Within r2SCAN+rVV10, KAgIn2S4 [I-42m] (face: (0 0 1)) (remark: with most of the surface rearranged) is found to have a contribution of {001} to the surface area of the equilibrium crystal shape (ECS) of 35 %.
Within r2SCAN+rVV10, Ge7Si [P-43m] is found to have a volume per atom of 22 A^3/atom.
IrBa2SbO6 [Fm-3m] was studied in HSE06, where its calculated bandgap energy equals 1.0 eV.
InRh [P4/mmm] was studied in r2SCAN, where its total magnetic moment per atom equals 0.0 μB per atom.
ReLaBa2O6 [P21] was studied in r2SCAN, where its shear modulus μ equals 35 GPa and its Young's modulus equals 95 GPa.
Within r2SCAN, GdAg15Al7B8O32H [P1] is found to have a bulk modulus B0 of 136 GPa.
Within r2SCAN, MgSc5N6 [C2/m] is found to have a volume per atom of 11 A^3/atom.
LaSr4AsSe4 [P42/m] was studied in r2SCAN+rVV10, where its ΔEf equals -2.3 eV atom⁻¹.
Within r2SCAN+rVV10, B2SO6 [Ibam] is found to have a volume per atom of 9 A^3/atom.
Ni2AcAs2(113) surface [Pnma] (no spin) was studied in r2SCAN, where its surface energy equals 1.1 J/m2.
ReLiO4 [I41cd] was studied in HSE06, where its calculated bandgap energy equals 5.8 eV.
Fe8Co16BeSn7 [Fm-3m] was studied in r2SCAN, where its ΔEf equals -0.1 eV atom⁻¹.
pyrochlore Os2Lu2O7 was studied in r2SCAN, where its ΔEf equals -2.3 eV atom⁻¹.
The (01-15) surface of BaLa2O4 [R-3m] was studied in r2SCAN+U, where its surface energy equals 0.6 J/m2.
Within r2SCAN, Ga2Zr [Imma] is found to have a total magnetic moment per atom of 0.0 μB per atom.
Within LAK, Mg23Ca24Ba24Si3P46 [Cm] is found to have a ΔEf of -1.2 eV atom⁻¹.
NiMg2N2 [R-3m] was studied in r2SCAN+rVV10, where its ΔEf equals -0.6 eV atom⁻¹.
Sc4Sr3O9 [R3] was studied in r2SCAN, where its ΔEf equals -3.5 eV atom⁻¹.
La3N2 [Fddd] was studied in r2SCAN+rVV10, where its ΔEf equals -1.3 eV atom⁻¹.
YBaB12 [P4/mmm] was studied in r2SCAN+rVV10, where its ΔEf equals -0.5 eV atom⁻¹.
RbHf7N8 [P-6m2] was studied in r2SCAN, where its D_calc equals 11.91 g/cm³, its ΔE vs. competing phases equals 36 meV atom⁻¹, its cohesive energy equals 6.98 eV atom⁻¹ and its electronic density of states at the Fermi level N(EF) equals 0.20 per eV per atom.
Sn3Zr3Li2N [P63/mcm] was studied in r2SCAN, where its D_calc equals 6.54 g/cm³, its ΔE vs. competing phases equals 24 meV atom⁻¹, its cohesive energy equals 4.66 eV atom⁻¹ and its electronic density of states at the Fermi level N(EF) equals 0.47 per eV per atom.
Al3Ta3C [Fd-3m] was studied in r2SCAN, where its bulk modulus B0 equals 204 GPa.
Within r2SCAN+rVV10, the (301) surface of In4PbBi3 [I4/mcm] is found to have a surface energy of 0.5 J/m2.